Relaxed structures from a DFT study of these cases:
- a Si dangling bond (backed by two C and one N) with added NH2 near the interface of nitrided SiO2 on 4H-SiC(11-20)
- a Si dangling bond (backed by two C and one N) near the interface of nitrided SiO2 on 4H-SiC(11-20)

They can include metastable forms and reference structures, such as a clean host or a free molecule. Learned potentials proposed many of the starting structures, and made any amorphous part.

A periodic cell (C68H5N13O60Si107, charge +2), relaxed in r2SCAN:
253
Lattice="10.6618 0 0 0 10.0772 0 0.2082 1.0451 27.3764" pbc="T T T"
Si 2.615 0.184 0.589
C 2.708 2.148 0.577
Si 7.984 0.394 0.721
Si 0.929 2.91 0.677
Si 9.93 5.404 0.666
Si 6.181 7.823 0.7
C 6.271 9.695 0.707
Si 6.246 2.863 0.772
Si 4.566 5.3 0.771
Si 0.918 7.856 0.775
N 7.825 2.145 0.922
N 6.189 4.614 0.905
N 0.864 4.665 0.875
N 4.608 7.048 0.914
N 9.998 7.151 0.918
N 0.984 9.622 0.863
C 8.921 4.676 2.125
C 3.597 9.671 2.135
Si 0.063 0.248 2.185
Si 5.357 0.273 2.202
C 0.032 2.136 2.169
Si 3.566 2.759 2.203
Si 8.9 2.787 2.166
C 3.57 4.654 2.23
Si 1.808 5.298 2.21
Si 7.149 5.299 2.192
C 1.86 7.172 2.234
C 7.188 7.183 2.156
Si 3.633 7.768 2.209
Si 8.966 7.811 2.183
C 8.945 9.713 2.161
C 5.335 2.156 2.254
Si 2.709 0.228 3.717
Si 8.057 0.26 3.736
C 2.687 2.127 3.74
Si 0.906 2.762 3.737
Si 9.806 5.295 3.722
Si 6.287 7.809 3.735
C 6.271 9.7 3.735
C 8.051 2.162 3.758
Si 6.258 2.779 3.764
C 0.923 4.654 3.763
C 6.274 4.67 3.767
Si 4.48 5.288 3.763
C 4.504 7.185 3.774
C 9.816 7.193 3.76
Si 0.947 7.806 3.766
C 0.925 9.695 3.757
Si 0.053 0.248 5.297
Si 5.387 0.248 5.281
C 0.042 2.141 5.297
C 5.373 2.142 5.3
Si 3.588 2.76 5.281
Si 8.928 2.772 5.292
C 3.597 4.648 5.301
C 8.933 4.659 5.283
Si 1.815 5.284 5.292
Si 7.153 5.295 5.291
C 1.833 7.177 5.301
C 7.166 7.185 5.282
Si 3.614 7.806 5.301
Si 8.942 7.811 5.296
C 3.604 9.693 5.275
C 8.934 9.698 5.286
C 2.713 2.138 6.834
C 8.044 2.142 6.84
Si 0.932 2.764 6.83
Si 6.263 2.769 6.83
C 0.939 4.65 6.839
C 6.272 4.655 6.836
Si 4.488 5.284 6.832
Si 9.822 5.288 6.823
C 4.499 7.178 6.839
C 9.831 7.179 6.831
Si 0.948 7.805 6.839
Si 6.278 7.807 6.826
C 0.941 9.691 6.84
C 6.271 9.692 6.821
Si 2.72 10.323 6.83
Si 8.051 10.327 6.832
C 5.382 2.139 8.367
C 10.715 2.135 8.377
Si 3.6 2.764 8.376
Si 8.934 2.763 8.378
C 8.942 4.649 8.37
C 3.61 4.65 8.373
Si 1.828 5.282 8.373
Si 7.161 5.286 8.369
C 1.84 7.174 8.367
C 7.171 7.177 8.356
Si 3.618 7.803 8.384
Si 8.948 7.802 8.375
C 3.609 9.691 8.371
C 8.944 9.689 8.368
Si 5.388 10.325 8.367
Si 10.722 10.321 8.392
C 2.719 2.135 9.926
C 8.049 2.135 9.923
Si 0.935 2.756 9.92
Si 6.268 2.766 9.903
C 0.947 4.643 9.911
C 6.281 4.652 9.908
Si 4.5 5.282 9.911
Si 9.826 5.275 9.913
C 4.514 7.177 9.916
C 9.845 7.169 9.899
Si 0.962 7.797 9.916
Si 6.293 7.802 9.905
C 0.951 9.684 9.935
C 6.283 9.688 9.889
Si 2.73 10.318 9.932
Si 8.06 10.321 9.921
C 5.393 2.146 11.434
C 3.631 4.655 11.447
Si 1.84 5.265 11.449
C 1.859 7.171 11.429
C 7.187 7.178 11.427
Si 8.975 7.798 11.45
Si 5.407 10.324 11.435
C 10.716 2.127 11.457
Si 8.928 2.746 11.479
Si 3.599 2.765 11.474
C 8.937 4.639 11.458
Si 7.158 5.283 11.454
Si 3.642 7.799 11.474
C 3.618 9.693 11.47
C 8.952 9.687 11.451
Si 10.73 10.31 11.503
Si 0.904 2.72 13.033
Si 6.262 2.77 12.997
C 0.945 4.624 12.992
C 6.279 4.658 13.027
Si 4.492 5.287 13.017
Si 9.853 5.278 12.98
C 4.564 7.169 13.027
C 9.901 7.167 12.97
Si 1.009 7.789 13.002
Si 6.331 7.795 12.998
C 6.304 9.687 12.961
Si 2.719 10.338 13.033
Si 8.078 10.3 13.035
C 2.682 2.144 13.051
C 8.034 2.123 13.052
C 0.961 9.674 13.091
N 10.589 2.001 14.337
N 5.237 2.137 14.265
N 3.504 4.622 14.321
N 2.031 7.103 14.25
N 7.338 7.133 14.285
Si 1.896 5.368 14.437
N 9.027 9.572 14.352
Si 5.364 10.454 14.397
Si 3.657 2.871 14.495
Si 7.25 5.371 14.491
Si 3.606 7.819 14.507
Si 8.946 7.811 14.468
C 3.665 9.685 14.501
Si 9.005 2.764 14.56
C 9.01 4.664 14.559
Si 10.616 10.329 14.595
H 3.165 10.038 15.414
O 6.38 10.101 15.584
O 0.927 5.151 15.743
H 8.419 2.252 15.816
O 6.465 4.92 15.821
O 9.66 7.104 15.763
Si 9.988 5.49 15.945
O 4.209 7.302 15.912
O 3.148 2.511 16.006
O 0.452 9.878 16.091
O 4.159 4.666 17.128
Si 6.412 10.005 17.176
Si 5.741 5.032 17.253
Si 3.335 3.31 17.434
O 9.523 5.03 17.416
Si 4.649 7.582 17.448
O 5.15 9.107 17.618
O 7.797 9.331 17.587
Si 0.535 9.966 17.736
O 6.412 1.407 17.766
O 5.847 6.549 17.784
O 0.371 1.444 18.106
O 1.892 3.569 18.078
O 6.409 3.979 18.266
O 1.969 9.445 18.266
O 4.218 2.486 18.518
O 3.415 7.327 18.453
O 10.091 9.129 18.585
Si 5.827 2.544 18.728
Si 0.934 2.65 19.009
Si 9.856 5.008 19.004
Si 8.533 9.263 19.021
O 0.406 6.05 19.3
Si 2.744 8.502 19.34
O 10.319 3.528 19.457
O 7.877 7.999 19.78
O 8.598 5.468 19.92
O 8.263 10.565 19.956
O 3.957 9.289 20.055
O 6.295 2.292 20.235
O 1.812 2.119 20.251
O 1.768 7.914 20.489
Si 0.639 6.794 20.725
Si 8.409 6.85 20.771
Si 7.199 1.172 20.977
O 9.877 7.392 21.236
Si 4.557 9.75 21.477
O 6.143 10.112 21.477
Si 2.349 1.804 21.725
O 3.739 1.01 21.839
O 1.023 5.707 21.872
O 7.433 6.622 22.031
O 8.044 1.941 22.132
O 1.163 0.95 22.447
O 4.264 8.557 22.532
O 2.654 3.15 22.586
O 9.66 4.11 22.634
O 6.979 4.208 22.934
Si 8.303 3.271 23.024
Si 10.826 5.151 23.125
Si 6.809 5.784 23.283
O 5.269 6.278 23.562
Si 4.895 7.854 23.834
O 10.179 6.343 23.982
Si 1.004 10.828 24.039
Si 2.324 3.372 24.148
O 6.345 8.507 24.055
O 1.199 4.522 24.197
O 10.116 10.728 24.43
O 1.867 9.566 24.528
O 8.562 2.786 24.565
O 7.669 5.982 24.659
O 1.662 2.037 24.777
O 8.855 8.276 24.993
O 7.502 10.519 24.978
Si 8.84 1.311 25.147
O 3.579 3.749 25.083
Si 9.07 6.679 25.083
O 3.976 8.207 25.141
Si 7.393 8.927 25.169
Si 2.824 9.167 25.761
H 0.246 4.11 25.856
H 10.435 2.703 26.641
Si 4.018 4.005 26.607
O 9.499 6.204 26.574
O 6.907 8.409 26.623
O 3.365 10.492 26.617
N 10.806 3.634 26.739
O 9.105 1.278 26.754
O 5.57 3.481 26.834
O 4.087 5.631 26.849
O 1.874 8.371 26.812
H 5.947 11.087 27.188

A periodic cell (C68H5N13O60Si107), relaxed in r2SCAN:
253
Lattice="10.6618 0 0 0 10.0772 0 0.2082 1.0451 27.3764" pbc="T T T"
C 2.708 2.149 0.546
Si 2.62 0.181 0.592
Si 7.992 0.383 0.74
Si 0.922 2.888 0.651
Si 9.956 5.395 0.692
Si 6.2 7.823 0.708
C 6.281 9.693 0.716
Si 6.266 2.856 0.785
Si 4.589 5.293 0.781
Si 0.934 7.848 0.781
N 7.859 2.147 0.903
N 6.214 4.61 0.899
N 0.883 4.659 0.872
N 4.627 7.045 0.903
N 10.011 7.145 0.913
N 0.999 9.607 0.86
C 8.933 4.671 2.129
C 3.608 9.67 2.129
Si 0.07 0.246 2.176
Si 5.362 0.27 2.208
C 0.039 2.135 2.152
C 5.344 2.154 2.246
Si 3.577 2.755 2.196
Si 8.91 2.78 2.189
C 3.584 4.651 2.224
Si 1.823 5.286 2.215
Si 7.165 5.29 2.201
C 1.877 7.164 2.229
C 7.203 7.177 2.154
Si 3.646 7.764 2.208
Si 8.978 7.804 2.189
C 8.955 9.705 2.166
Si 2.713 0.226 3.713
Si 8.063 0.253 3.742
C 2.692 2.126 3.727
Si 0.916 2.76 3.732
Si 9.822 5.289 3.732
Si 6.296 7.805 3.735
C 0.932 9.694 3.747
C 6.28 9.697 3.733
C 8.056 2.156 3.756
Si 6.265 2.774 3.767
C 0.935 4.653 3.758
C 6.283 4.668 3.763
Si 4.494 5.282 3.765
C 4.516 7.183 3.768
C 9.829 7.19 3.757
Si 0.957 7.802 3.761
Si 0.057 0.246 5.288
Si 5.39 0.245 5.277
C 0.047 2.14 5.284
C 5.378 2.141 5.293
Si 3.597 2.758 5.277
Si 8.935 2.768 5.295
C 3.603 4.648 5.294
C 8.937 4.657 5.279
Si 1.825 5.28 5.292
Si 7.162 5.29 5.294
C 1.84 7.177 5.295
C 7.173 7.184 5.279
Si 3.618 7.804 5.293
Si 8.947 7.806 5.291
C 3.61 9.693 5.268
C 8.941 9.695 5.284
C 2.714 2.139 6.824
C 8.045 2.143 6.833
Si 0.937 2.763 6.824
Si 6.268 2.767 6.828
C 0.94 4.652 6.83
C 6.272 4.656 6.831
Si 4.495 5.283 6.83
Si 9.828 5.286 6.822
C 4.502 7.179 6.832
C 9.834 7.18 6.827
Si 0.949 7.803 6.827
Si 6.278 7.805 6.817
C 0.944 9.692 6.832
C 6.274 9.693 6.817
Si 2.719 10.323 6.818
Si 8.052 10.326 6.824
C 5.379 2.143 8.36
C 10.712 2.138 8.365
Si 3.602 2.764 8.368
Si 8.935 2.763 8.372
C 3.605 4.653 8.366
C 8.937 4.652 8.363
Si 1.829 5.283 8.365
Si 7.163 5.287 8.364
C 1.838 7.178 8.359
C 7.169 7.18 8.351
Si 3.613 7.804 8.368
Si 8.945 7.803 8.361
C 3.608 9.694 8.363
C 8.942 9.692 8.364
Si 5.386 10.325 8.354
Si 10.719 10.322 8.376
C 2.711 2.14 9.916
C 8.042 2.14 9.915
Si 0.931 2.758 9.908
Si 6.265 2.768 9.895
C 0.938 4.647 9.902
C 6.272 4.657 9.902
Si 4.498 5.286 9.9
Si 9.823 5.279 9.903
C 4.509 7.183 9.906
C 9.839 7.175 9.893
Si 0.955 7.799 9.896
Si 6.286 7.805 9.888
C 0.946 9.689 9.926
C 6.278 9.693 9.884
Si 2.722 10.321 9.912
Si 8.055 10.323 9.904
C 10.704 2.133 11.446
C 5.382 2.152 11.427
C 8.924 4.644 11.449
C 3.619 4.661 11.439
Si 1.833 5.271 11.433
Si 7.151 5.29 11.441
C 1.849 7.178 11.419
C 7.178 7.186 11.419
Si 8.965 7.803 11.429
C 8.941 9.695 11.446
Si 5.399 10.327 11.416
Si 3.592 2.769 11.459
Si 8.92 2.75 11.466
Si 3.63 7.803 11.45
C 3.611 9.7 11.459
Si 10.718 10.312 11.479
C 2.667 2.147 13.043
C 8.02 2.129 13.045
Si 0.891 2.725 13.015
Si 6.251 2.774 12.984
C 0.931 4.629 12.98
C 6.266 4.664 13.021
Si 4.481 5.293 13
Si 9.844 5.286 12.961
C 4.554 7.175 13.015
C 9.889 7.174 12.961
Si 0.996 7.792 12.976
Si 6.319 7.801 12.977
C 6.294 9.696 12.956
Si 2.707 10.34 13.009
Si 8.071 10.302 13.014
C 0.952 9.68 13.081
N 2.015 7.109 14.243
N 10.575 2.007 14.33
N 5.225 2.145 14.261
N 3.492 4.628 14.316
N 7.323 7.142 14.279
Si 1.882 5.374 14.414
Si 8.936 7.82 14.441
N 9.011 9.582 14.353
Si 5.349 10.459 14.375
Si 8.991 2.768 14.541
Si 3.644 2.876 14.472
C 8.997 4.671 14.547
Si 7.241 5.382 14.469
Si 3.592 7.823 14.478
C 3.652 9.689 14.486
Si 10.601 10.331 14.566
H 3.142 10.043 15.392
O 6.353 10.121 15.585
O 0.917 5.157 15.733
H 8.411 2.274 15.809
O 6.468 4.932 15.818
O 9.641 7.111 15.753
Si 9.976 5.5 15.917
O 4.195 7.311 15.898
O 3.148 2.517 16
O 0.449 9.891 16.08
O 4.157 4.677 17.129
Si 5.74 5.045 17.238
Si 6.394 10.012 17.166
Si 3.336 3.317 17.416
O 9.53 5.045 17.407
Si 4.634 7.59 17.425
O 5.135 9.113 17.619
O 7.775 9.333 17.592
Si 0.532 9.978 17.713
O 6.408 1.406 17.785
O 5.833 6.56 17.78
O 0.369 1.454 18.105
O 1.898 3.579 18.074
O 6.405 3.993 18.262
O 1.961 9.463 18.276
O 3.402 7.335 18.439
O 4.217 2.501 18.517
O 10.085 9.144 18.571
Si 5.826 2.558 18.726
Si 0.94 2.659 18.999
Si 9.867 5.021 18.985
Si 8.531 9.279 19.011
O 0.419 6.06 19.297
Si 2.745 8.51 19.332
O 10.329 3.543 19.452
O 7.891 8.018 19.794
O 8.613 5.484 19.91
O 8.273 10.585 19.947
O 3.966 9.276 20.057
O 1.82 2.126 20.241
O 6.303 2.315 20.235
O 1.777 7.919 20.491
Si 0.652 6.796 20.725
Si 8.426 6.859 20.77
Si 7.211 1.192 20.971
O 9.893 7.396 21.241
Si 4.576 9.748 21.472
O 6.16 10.121 21.459
Si 2.376 1.817 21.711
O 3.761 1.012 21.817
O 1.038 5.708 21.869
O 7.454 6.621 22.03
O 8.059 1.952 22.13
O 1.198 0.968 22.445
O 2.716 3.172 22.546
O 4.303 8.562 22.538
O 9.687 4.105 22.637
O 7.007 4.211 22.94
Si 8.329 3.27 23.042
Si 0.196 5.14 23.132
Si 6.84 5.788 23.293
O 5.301 6.287 23.563
Si 4.934 7.864 23.849
O 10.216 6.323 24.002
Si 1.075 10.842 24.047
Si 2.412 3.382 24.119
O 6.387 8.51 24.057
O 1.256 4.504 24.17
O 1.913 9.556 24.511
O 10.192 10.772 24.45
O 8.594 2.795 24.58
O 1.804 2.028 24.742
O 7.706 5.979 24.659
O 7.583 10.521 24.914
O 8.897 8.265 24.995
O 3.654 3.787 25.053
Si 9.107 6.669 25.107
O 4.007 8.208 25.143
Si 8.908 1.325 25.18
Si 7.443 8.943 25.169
H 0.377 4.009 25.817
Si 2.846 9.163 25.772
Si 4.047 4.007 26.608
O 9.515 6.177 26.59
O 6.94 8.44 26.616
O 3.384 10.486 26.614
N 10.844 3.535 26.686
O 9.096 1.23 26.775
O 5.597 3.48 26.831
H 9.845 3.503 26.834
O 4.117 5.633 26.843
O 1.88 8.367 26.8
H 5.959 11.086 27.196

A periodic cell (C68H5N13O60Si107), relaxed in HSE06:
253
Lattice="10.6618 0 0 0 10.0772 0 0.2082 1.0451 27.3764" pbc="T T T"
Si 2.629 0.177 0.621
C 2.721 2.139 0.598
Si 7.995 0.389 0.747
Si 0.944 2.902 0.7
Si 9.958 5.386 0.691
Si 6.202 7.81 0.727
C 6.29 9.681 0.724
Si 6.26 2.844 0.807
Si 4.593 5.279 0.805
Si 0.94 7.845 0.801
N 7.837 2.128 0.941
N 6.213 4.596 0.92
N 0.893 4.661 0.884
N 4.633 7.03 0.927
N 10.023 7.137 0.933
N 1.003 9.609 0.877
C 8.94 4.662 2.13
C 3.618 9.658 2.143
Si 0.08 0.239 2.201
Si 5.373 0.261 2.221
C 0.05 2.124 2.177
Si 3.584 2.744 2.226
Si 8.918 2.771 2.183
C 3.588 4.641 2.244
Si 1.828 5.282 2.229
Si 7.171 5.278 2.212
C 1.886 7.159 2.243
C 7.213 7.167 2.165
Si 3.655 7.752 2.226
Si 8.988 7.795 2.2
C 8.965 9.699 2.167
C 5.345 2.143 2.269
Si 2.721 0.217 3.725
Si 8.071 0.25 3.744
C 2.696 2.115 3.747
Si 0.922 2.75 3.749
Si 9.827 5.28 3.734
Si 6.305 7.796 3.743
C 6.29 9.688 3.741
C 8.068 2.151 3.762
Si 6.277 2.765 3.777
C 0.94 4.644 3.766
C 6.291 4.659 3.773
Si 4.502 5.273 3.777
C 4.526 7.174 3.78
C 9.837 7.181 3.765
Si 0.963 7.792 3.771
C 0.941 9.683 3.761
Si 0.062 0.239 5.297
Si 5.397 0.238 5.281
C 0.051 2.132 5.295
C 5.384 2.132 5.3
Si 3.604 2.749 5.287
Si 8.942 2.76 5.298
C 3.609 4.639 5.302
C 8.944 4.649 5.281
Si 1.832 5.272 5.298
Si 7.171 5.282 5.299
C 1.849 7.168 5.3
C 7.182 7.176 5.284
Si 3.626 7.795 5.301
Si 8.955 7.799 5.295
C 3.618 9.684 5.274
C 8.948 9.688 5.285
C 2.718 2.131 6.829
C 8.05 2.136 6.834
Si 0.943 2.756 6.827
Si 6.274 2.76 6.829
C 0.946 4.644 6.832
C 6.279 4.649 6.832
Si 4.502 5.276 6.832
Si 9.835 5.279 6.821
C 4.511 7.171 6.835
C 9.843 7.173 6.827
Si 0.956 7.795 6.828
Si 6.285 7.798 6.817
C 0.951 9.684 6.835
C 6.281 9.686 6.818
Si 2.725 10.316 6.82
Si 8.057 10.319 6.822
C 7.178 7.173 8.347
Si 5.391 10.319 8.35
C 5.382 2.135 8.357
C 10.715 2.131 8.363
Si 3.607 2.757 8.367
Si 8.94 2.756 8.369
C 3.61 4.646 8.364
C 8.943 4.645 8.358
Si 1.835 5.277 8.362
Si 7.17 5.281 8.361
C 1.846 7.171 8.356
Si 3.62 7.797 8.366
Si 8.952 7.796 8.356
C 3.614 9.687 8.36
C 8.948 9.685 8.359
Si 10.723 10.316 8.374
C 2.713 2.133 9.911
C 8.044 2.134 9.906
Si 0.935 2.752 9.901
Si 6.269 2.762 9.887
C 0.942 4.641 9.894
C 6.277 4.65 9.895
Si 4.504 5.28 9.893
Si 9.828 5.273 9.895
C 4.517 7.176 9.901
C 9.846 7.168 9.885
Si 0.961 7.793 9.887
Si 6.292 7.799 9.879
C 0.952 9.683 9.921
C 6.283 9.687 9.877
Si 2.727 10.315 9.905
Si 8.059 10.318 9.895
C 5.383 2.146 11.415
C 10.705 2.126 11.433
Si 3.595 2.763 11.449
C 8.927 4.639 11.437
C 3.622 4.655 11.427
Si 1.838 5.266 11.421
Si 7.155 5.285 11.43
C 1.857 7.173 11.406
C 7.185 7.181 11.405
Si 3.637 7.797 11.441
Si 8.971 7.798 11.415
C 3.616 9.694 11.448
C 8.945 9.69 11.433
Si 5.402 10.322 11.405
Si 8.922 2.744 11.454
Si 10.721 10.307 11.47
Si 9.847 5.283 12.943
C 9.897 7.169 12.941
C 6.299 9.691 12.941
C 2.666 2.143 13.027
C 8.02 2.125 13.029
Si 0.891 2.718 12.997
Si 6.252 2.769 12.966
C 0.932 4.623 12.962
C 6.268 4.66 13.006
Si 4.483 5.288 12.984
C 4.561 7.17 13.003
Si 1.002 7.787 12.957
Si 6.326 7.796 12.959
Si 2.709 10.336 12.991
Si 8.076 10.297 12.998
C 0.955 9.676 13.069
N 5.222 2.14 14.238
N 2.021 7.104 14.218
N 10.574 2.002 14.306
N 3.491 4.624 14.293
N 7.332 7.136 14.253
N 9.015 9.576 14.331
Si 1.884 5.371 14.39
Si 7.246 5.382 14.448
Si 8.942 7.815 14.414
Si 5.348 10.457 14.354
Si 8.995 2.766 14.518
Si 3.643 2.874 14.451
C 9.001 4.669 14.528
Si 3.593 7.821 14.46
C 3.653 9.686 14.465
Si 10.599 10.33 14.551
H 3.144 10.041 15.37
O 6.34 10.12 15.573
O 0.918 5.162 15.706
O 9.645 7.112 15.724
H 8.42 2.275 15.788
O 6.47 4.944 15.797
Si 9.982 5.505 15.893
O 4.176 7.323 15.891
O 3.147 2.526 15.98
O 0.435 9.913 16.074
O 4.155 4.68 17.103
Si 5.734 5.052 17.211
Si 6.378 10.016 17.153
Si 3.333 3.325 17.393
O 9.54 5.067 17.387
Si 4.624 7.593 17.414
O 5.123 9.116 17.607
O 7.753 9.339 17.59
Si 0.523 9.984 17.706
O 6.396 1.411 17.764
O 5.822 6.563 17.758
O 0.398 1.453 18.121
O 1.902 3.581 18.066
O 6.399 3.999 18.23
O 1.938 9.433 18.263
O 3.406 7.334 18.441
O 4.213 2.51 18.49
O 10.062 9.17 18.557
Si 5.818 2.569 18.697
Si 0.943 2.676 19.001
Si 9.864 5.033 18.965
Si 8.512 9.294 19.004
O 0.418 6.056 19.298
Si 2.732 8.501 19.326
O 10.317 3.552 19.419
O 7.886 8.031 19.789
O 8.609 5.5 19.885
O 8.247 10.594 19.942
O 3.938 9.29 20.05
O 6.287 2.332 20.207
O 1.798 2.184 20.276
O 1.773 7.906 20.488
Si 0.643 6.791 20.724
Si 8.418 6.866 20.755
Si 7.184 1.212 20.952
O 9.885 7.396 21.226
O 6.127 10.152 21.445
Si 4.548 9.768 21.46
Si 2.348 1.836 21.737
O 3.727 1.024 21.811
O 1.016 5.71 21.875
O 7.445 6.626 22.011
O 8.028 1.979 22.106
O 1.171 0.976 22.46
O 4.286 8.583 22.526
O 2.689 3.16 22.612
O 9.661 4.122 22.652
O 6.984 4.234 22.936
Si 8.298 3.287 23.03
Si 10.83 5.16 23.14
Si 6.825 5.813 23.282
O 5.285 6.31 23.546
Si 4.904 7.882 23.837
O 10.192 6.355 23.992
O 6.353 8.524 24.065
Si 1.01 10.85 24.054
Si 2.348 3.387 24.174
O 1.218 4.533 24.19
O 10.12 10.76 24.428
O 1.865 9.586 24.54
O 8.543 2.783 24.555
O 7.69 6.006 24.646
O 1.674 2.054 24.78
O 8.861 8.287 24.99
O 7.513 10.521 24.972
O 3.592 3.759 25.113
Si 9.089 6.694 25.104
O 3.967 8.232 25.121
Si 8.842 1.322 25.165
Si 7.401 8.935 25.187
Si 2.822 9.184 25.779
H 0.288 4.119 25.887
Si 4.036 3.995 26.65
O 9.52 6.23 26.582
O 6.918 8.418 26.63
O 3.369 10.499 26.623
H 10.407 2.747 26.676
O 9.102 1.286 26.758
N 10.803 3.665 26.77
O 1.879 8.378 26.815
O 5.587 3.471 26.856
O 4.116 5.62 26.871
H 5.961 11.074 27.21
